At the HSE06 on r²SCAN geometries level, an O atom (bonded to 3 In and 2 Zn; to 2 In and 2 Zn without the defect; 2.57 Å from the defect) at an O vacancy holding one H (charge -1; as H on metal; the missing O was bonded to 1 In and 2 Zn; nearest metals Zn at 1.6 Å, Zn at 1.8 Å, In at 1.8 Å, Zn at 2.8 Å and In at 2.9 Å) in amorphous phase of In-Ga-Zn-O with 1:1:4 cation stoichiometry (remark: such values missed their lab check; a learned potential made the glass; metals trap two of the electrons, and in HSE06 such forms are almost never as stable as charge +1) shows a C_Q(¹⁷O) of 1.68 MHz.

According to LAK on r²SCAN geometries, an O atom (bonded to 3 In and 1 Ga; 3.92 Å from the defect) at interstitial H (charge +1; as a hydroxyl; nearest metals In at 2.6 Å, In at 2.8 Å, In at 2.8 Å, Ga at 3.3 Å and In at 3.6 Å) in indium gallium oxide (amorphous, 2 In per 1 Ga) (remark: such values missed their lab check; a learned potential made the glass) has a C_Q(¹⁷O) of -3.58 MHz.

According to r2SCAN, an O atom (bonded to 2 Ga and 2 Zn; to 2 Ga and 1 Zn without the defect; 2.67 Å from the defect) at interstitial H (charge -1; as a hydroxyl; nearest metals Ga at 2.3 Å, Ga at 2.6 Å, Ga at 2.7 Å, Zn at 3.0 Å and Ga at 3.2 Å) in gallium zinc oxide (amorphous, 5 Ga per 1 Zn) (remark: such values missed their lab check; a learned potential made the glass; metals trap two of the electrons; includes a lasting rearrangement of the glass) has a C_Q(¹⁷O) of -3.20 MHz and a quadrupolar asymmetry parameter ηQ of 0.71.

At the r²SCAN with semicore states level, an O atom (bonded to 2 Ga and 1 Zn at 1.81 to 1.92 Å) in gallium zinc oxide (amorphous, 1 Ga per 1 Zn) (defect-free, quenched sample 8) (remark: such values missed their lab check; a learned potential made the glass) shows a C_Q(¹⁷O) of 5.33 MHz.

At the r2SCAN level, an O atom (bonded to 4 Ga; 3.63 Å from the defect) at an O vacancy (charge 0; the missing O was bonded to 3 Ga; nearest metals Ga at 1.7 Å, Ga at 1.7 Å, Ga at 2.1 Å, Ga at 3.1 Å and Ga at 3.2 Å) in amorphous Ga2O3 (remark: such values missed their lab check; a learned potential made the glass; the sign means little, as η is near 1) shows a C_Q(¹⁷O) of -2.28 MHz and a quadrupolar asymmetry parameter ηQ of 0.98.

According to r2SCAN, an O atom (bonded to 2 In and 1 Zn; 3.14 Å from the defect) at an O vacancy holding two H (charge 0; as two H on metals; the missing O was bonded to 3 In and 1 Ga; nearest metals Ga at 1.8 Å, In at 2.3 Å, In at 2.4 Å, In at 2.5 Å and In at 3.6 Å) in amorphous phase of In-Ga-Zn-O with 10:1:1 cation stoichiometry (remark: such values missed their lab check; a learned potential made the glass; includes a lasting rearrangement of the glass) has a C_Q(¹⁷O) of 4.65 MHz and a quadrupolar asymmetry parameter ηQ of 0.15.

According to LAK on r²SCAN geometries, an O atom (of a hydroxyl; neighbours In at 2.18 Å (which has 6 O), In at 2.19 Å (6 O); H at 0.967 Å; 0.97 Å from the defect) at an O vacancy holding two H (charge +2; as one H on metal and a hydroxyl; the missing O was bonded to 2 In and 2 Zn; nearest metals Zn at 1.9 Å, In at 2.4 Å, Zn at 2.7 Å, In at 2.7 Å and Zn at 3.1 Å) in indium zinc oxide (amorphous, 1 In per 2 Zn) (remark: such values missed their lab check; a learned potential made the glass) has a C_Q(¹⁷O) of -6.88 MHz and a quadrupolar asymmetry parameter ηQ of 0.56.

At the LAK on r²SCAN geometries level, an O atom (bonded to 2 In and 2 Zn at 1.97 to 2.35 Å) in amorphous phase of In-Ga-Zn-O with 1:3:6 cation stoichiometry (defect-free, quenched sample 5) (remark: such values missed their lab check; a learned potential made the glass) shows a C_Q(¹⁷O) of 3.44 MHz.

According to r2SCAN, an O atom (bonded to 3 In and 1 Ga; 3.83 Å from the defect) at interstitial H (charge +1; as a hydroxyl; nearest metals In at 2.7 Å, In at 2.7 Å, In at 2.8 Å, In at 2.9 Å and In at 3.0 Å) in indium gallium oxide (amorphous, 3 In per 1 Ga) (remark: such values missed their lab check; a learned potential made the glass; includes a lasting rearrangement of the glass; the sign means little, as η is near 1) has a C_Q(¹⁷O) of -2.79 MHz and a quadrupolar asymmetry parameter ηQ of 0.99.

At the LAK on r²SCAN geometries level, an O atom (bonded to 2 In and 1 Zn; 3.56 Å from the defect) at interstitial H (charge +1; as a hydroxyl; nearest metals In at 2.6 Å, In at 2.7 Å, In at 2.7 Å, Zn at 2.8 Å and In at 2.9 Å) in indium zinc oxide (amorphous, 2 In per 1 Zn) (remark: such values missed their lab check; a learned potential made the glass; includes a lasting rearrangement of the glass) shows a C_Q(¹⁷O) of 4.04 MHz.

According to r2SCAN, an O atom (bonded to 1 In, 1 Ga and 1 Zn; 3.78 Å from the defect) at an O vacancy holding one H (charge +1; as H on metal; the missing O was bonded to 1 In and 2 Ga; nearest metals Ga at 1.7 Å, In at 2.7 Å, Ga at 2.9 Å, Ga at 3.0 Å and Zn at 3.1 Å) in amorphous phase of In-Ga-Zn-O with 1:2:1 cation stoichiometry (remark: such values missed their lab check; a learned potential made the glass) has a C_Q(¹⁷O) of -4.91 MHz and a quadrupolar asymmetry parameter ηQ of 0.65.

According to r2SCAN, an O atom (bonded to 4 Zn; 3.78 Å from the defect) at interstitial H (charge +1; as a hydroxyl; nearest metals Zn at 2.3 Å, Zn at 2.4 Å, In at 2.5 Å, In at 2.7 Å and Zn at 2.9 Å) in amorphous In-Zn oxide (In:Zn = 1:5) (remark: such values missed their lab check; a learned potential made the glass) has a C_Q(¹⁷O) of 1.94 MHz and a quadrupolar asymmetry parameter ηQ of 0.17.

According to r2SCAN, an O atom (bonded to 4 In; 3.88 Å from the defect) at interstitial H (charge +1; as a hydroxyl; nearest metals Zn at 2.4 Å, In at 2.6 Å, Zn at 2.7 Å, In at 2.7 Å and In at 2.8 Å) in indium zinc oxide (amorphous, 5 In per 1 Zn) (remark: such values missed their lab check; a learned potential made the glass) has a C_Q(¹⁷O) of 2.56 MHz and a quadrupolar asymmetry parameter ηQ of 0.57.

According to LAK on r²SCAN geometries, an O atom (bonded to 3 In; 3.67 Å from the defect) at two interstitial H from a split H2 (charge 0; as one H on metal and a hydroxyl; the metals nearest to either H are In at 1.7 Å, Zn at 2.5 Å, Ga at 2.6 Å, In at 2.6 Å and Ga at 3.0 Å) in amorphous phase of In-Ga-Zn-O with 2:1:1 cation stoichiometry (remark: such values missed their lab check; a learned potential made the glass; the structure isn't a minimum in HSE06) has a C_Q(¹⁷O) of 5.28 MHz.

According to r2SCAN, an O atom (bonded to 1 Ga and 3 Zn; 3.61 Å from the defect) at interstitial H (charge +1; as a hydroxyl; nearest metals Zn at 2.3 Å, Zn at 2.4 Å, Ga at 2.5 Å, Zn at 2.5 Å and Zn at 2.5 Å) in gallium zinc oxide (amorphous, 1 Ga per 2 Zn) (remark: such values missed their lab check; a learned potential made the glass; the sign means little, as η is near 1) has a C_Q(¹⁷O) of -3.57 MHz and a quadrupolar asymmetry parameter ηQ of 0.99.

According to LAK on r²SCAN geometries, an O atom (bonded to 2 In and 1 Ga; to 2 In, 1 Ga and 1 Zn without the defect; 3.22 Å from the defect) at an O vacancy with one H 4.6 Å away (charge +1; as H on metal; the missing O was bonded to 1 In and 3 Zn; the metals nearest to the vacant site are Zn at 1.9 Å, Zn at 2.3 Å, In at 2.6 Å, Zn at 2.9 Å and Ga at 3.2 Å) in non-crystalline InGaZnO4 formed by cooling at 270 kelvin per picosecond (remark: such values missed their lab check; a learned potential made the glass; includes a lasting rearrangement of the glass) has a C_Q(¹⁷O) of 2.29 MHz.

At the LAK on r²SCAN geometries level, an O atom (bonded to 1 In and 2 Ga; 2.94 Å from the defect) at an O vacancy holding two H (charge +2; as one H on metal and a hydroxyl; the missing O was bonded to 1 In and 2 Ga; nearest metals Ga at 1.9 Å, In at 2.1 Å, Ga at 2.5 Å, In at 3.1 Å and Ga at 3.5 Å) in amorphous phase of In-Ga-Zn-O with 2:3:1 cation stoichiometry (remark: such values missed their lab check; a learned potential made the glass) shows a C_Q(¹⁷O) of 5.60 MHz.

At the HSE06 on r²SCAN geometries level, an O atom (bonded to 1 In and 3 Zn; 3.01 Å from the defect) at an O vacancy holding one H (charge +1; as H on metal; the missing O was bonded to 4 Zn; nearest metals Zn at 1.9 Å, Zn at 2.0 Å, Zn at 2.1 Å, Zn at 2.7 Å and Zn at 3.4 Å) in indium zinc oxide (amorphous, 1 In per 3 Zn) (remark: such values missed their lab check; a learned potential made the glass) shows a C_Q(¹⁷O) of -2.02 MHz.

According to LAK on r²SCAN geometries, an O atom (bonded to 4 In at 2.14 to 2.30 Å) in amorphous phase of In-Ga-Zn-O with 2:1:3 cation stoichiometry (defect-free, quenched sample 4) (remark: such values missed their lab check; a learned potential made the glass) has a C_Q(¹⁷O) of 2.17 MHz.

At the r2SCAN level, an O atom (bonded to 2 Ga and 2 Zn; to 2 Ga and 1 Zn without the defect; 3.77 Å from the defect) at interstitial H (charge -1; as a hydroxyl; nearest metals Zn at 2.3 Å, Zn at 2.4 Å, Ga at 2.6 Å, In at 2.6 Å and In at 3.0 Å) in amorphous phase of In-Ga-Zn-O with 1:3:2 cation stoichiometry (remark: such values missed their lab check; a learned potential made the glass; metals trap two of the electrons, and in HSE06 such forms are almost never as stable as charge +1) shows a C_Q(¹⁷O) of -3.33 MHz and a quadrupolar asymmetry parameter ηQ of 0.38.

According to r2SCAN, an O atom (bonded to 2 In, 1 Ga and 1 Zn; to 1 In, 1 Ga and 1 Zn without the defect; 3.53 Å from the defect) at an O vacancy (charge 0; the missing O was bonded to 1 In, 1 Ga and 1 Zn; nearest metals Zn at 1.6 Å, Ga at 1.6 Å, In at 2.2 Å, Ga at 3.2 Å and Ga at 3.7 Å) in amorphous phase of In-Ga-Zn-O with 3:2:1 cation stoichiometry (remark: such values missed their lab check; a learned potential made the glass) has a C_Q(¹⁷O) of -3.35 MHz and a quadrupolar asymmetry parameter ηQ of 0.33.

At the LAK on r²SCAN geometries level, an O atom (bonded to 2 In, 1 Ga and 1 Zn; 3.44 Å from the defect) at interstitial H (charge -1; as a hydroxyl; nearest metals Zn at 2.4 Å, Zn at 2.4 Å, Zn at 2.4 Å, Ga at 2.6 Å and In at 2.7 Å) in amorphous phase of In-Ga-Zn-O with 5:1:6 cation stoichiometry (remark: such values missed their lab check; a learned potential made the glass; it may ionize in a larger cell; metals trap two of the electrons, and in HSE06 such forms are almost never as stable as charge +1; includes a lasting rearrangement of the glass; the sign means little, as η is near 1) shows a C_Q(¹⁷O) of -1.70 MHz.

According to LAK on r²SCAN geometries, an O atom (bonded to 1 Ga and 2 Zn; 2.58 Å from the defect) at an O vacancy holding one H (charge -1; as H on metal; the missing O was bonded to 1 In and 3 Zn; nearest metals Zn at 1.7 Å, In at 1.8 Å, Zn at 2.2 Å, Zn at 2.5 Å and Zn at 3.5 Å) in amorphous phase of In-Ga-Zn-O with 1:1:2 cation stoichiometry (remark: such values missed their lab check; a learned potential made the glass; it may ionize in a larger cell; metals trap two of the electrons, and in HSE06 such forms are almost never as stable as charge +1) has a C_Q(¹⁷O) of 4.47 MHz.

At the LAK on r²SCAN geometries level, an O atom (bonded to 2 In and 1 Ga; 3.91 Å from the defect) at interstitial H (charge +1; as a hydroxyl; nearest metals In at 2.7 Å, Zn at 2.9 Å, In at 3.0 Å, Zn at 3.0 Å and In at 3.0 Å) in amorphous phase of In-Ga-Zn-O with 2:2:1 cation stoichiometry (remark: such values missed their lab check; a learned potential made the glass; includes a lasting rearrangement of the glass) shows a C_Q(¹⁷O) of 5.12 MHz.

At the r2SCAN level, an O atom (bonded to 4 In; 3.96 Å from the defect) at interstitial H (charge -1; as a hydroxyl; nearest metals Zn at 2.4 Å, In at 2.5 Å, Zn at 2.7 Å, In at 2.8 Å and In at 3.0 Å) in amorphous In-Ga-Zn oxide (In:Ga:Zn = 4:1:1) (remark: such values missed their lab check; a learned potential made the glass; it may ionize in a larger cell; metals trap two of the electrons, and in HSE06 such forms are almost never as stable as charge +1) shows a C_Q(¹⁷O) of -2.84 MHz and a quadrupolar asymmetry parameter ηQ of 0.34.

According to r2SCAN, an O atom (bonded to 2 In and 1 Ga; 2.88 Å from the defect) at an O vacancy (charge 0; the missing O was bonded to 2 In, 1 Ga and 1 Zn; nearest metals In at 1.7 Å, In at 1.9 Å, Zn at 2.6 Å, Ga at 3.2 Å and Ga at 3.3 Å) in amorphous phase of In-Ga-Zn-O with 5:1:3 cation stoichiometry (remark: such values missed their lab check; a learned potential made the glass) has a C_Q(¹⁷O) of 5.10 MHz and a quadrupolar asymmetry parameter ηQ of 0.25.

According to r2SCAN, an O atom (bonded to 1 In and 2 Ga; 3.89 Å from the defect) at an O vacancy with two H 3.9 and 4.1 Å away (charge 0; as two H on metals; the missing O was bonded to 3 Ga; the metals nearest to the vacant site are Ga at 2.1 Å, Ga at 2.1 Å, Ga at 2.8 Å, Ga at 2.9 Å and Ga at 2.9 Å) in amorphous In-Ga oxide (In:Ga = 1:5) (remark: such values missed their lab check; a learned potential made the glass; includes a lasting rearrangement of the glass) has a C_Q(¹⁷O) of 6.22 MHz and a quadrupolar asymmetry parameter ηQ of 0.30.

According to LAK on r²SCAN geometries, an O atom (bonded to 1 In and 2 Ga; 3.96 Å from the defect) at an O vacancy (charge +2; the missing O was bonded to 3 In and 1 Ga; nearest metals In at 2.1 Å, Ga at 2.2 Å, In at 2.3 Å, In at 2.6 Å and Ga at 3.4 Å) in indium gallium oxide (amorphous, 1 In per 1 Ga) (remark: such values missed their lab check; a learned potential made the glass) has a C_Q(¹⁷O) of -2.40 MHz.

At the r2SCAN level, an O atom (neighbours Ga at 1.90 Å (which has 4 O), Zn at 2.02 Å (4 O), In at 2.13 Å (5 O), In at 2.32 Å (5 O); 1.67 Å from the defect) at an O vacancy (charge +2; the missing O was bonded to 2 In, 1 Ga and 1 Zn; nearest metals Ga at 1.6 Å, Zn at 2.1 Å, In at 2.6 Å, In at 2.8 Å and Zn at 3.4 Å) in amorphous phase of In-Ga-Zn-O with 2:1:2 cation stoichiometry (remark: such values missed their lab check; a learned potential made the glass) shows a C_Q(¹⁷O) of -2.64 MHz and a quadrupolar asymmetry parameter ηQ of 0.76.

According to r2SCAN, an O atom (bonded to 2 Ga; to 2 In and 1 Ga without the defect; 3.73 Å from the defect) at interstitial H (charge -1; as a hydroxyl; nearest metals Zn at 2.4 Å, Zn at 2.7 Å, In at 2.7 Å, In at 2.9 Å and In at 2.9 Å) in amorphous phase of In-Ga-Zn-O with 3:1:1 cation stoichiometry (remark: such values missed their lab check; a learned potential made the glass; metals trap two of the electrons, and in HSE06 such forms are almost never as stable as charge +1; includes a lasting rearrangement of the glass) has a C_Q(¹⁷O) of -4.53 MHz and a quadrupolar asymmetry parameter ηQ of 0.82.

At the LAK on r²SCAN geometries level, an O atom (bonded to 1 In and 2 Ga; 3.23 Å from the defect) at an O vacancy with one H 2.3 Å away (charge -1; as H on metal; the missing O was bonded to 1 In and 3 Ga; the metals nearest to the vacant site are Ga at 1.6 Å, Ga at 1.7 Å, Ga at 2.3 Å, In at 2.7 Å and Ga at 3.3 Å) in indium gallium oxide (amorphous, 1 In per 2 Ga) (remark: such values missed their lab check; a learned potential made the glass; metals trap two of the electrons, and in HSE06 such forms are almost never as stable as charge +1) shows a C_Q(¹⁷O) of 5.06 MHz.

According to LAK on r²SCAN geometries, an O atom (bonded to 4 Zn; 3.38 Å from the defect) at an O vacancy (charge 0; the missing O was bonded to 1 Ga and 2 Zn; nearest metals Ga at 1.5 Å, Zn at 1.5 Å, Zn at 1.8 Å, Ga at 3.1 Å and Zn at 3.2 Å) in gallium zinc oxide (amorphous, 1 Ga per 5 Zn) (remark: such values missed their lab check; a learned potential made the glass) has a C_Q(¹⁷O) of -2.57 MHz.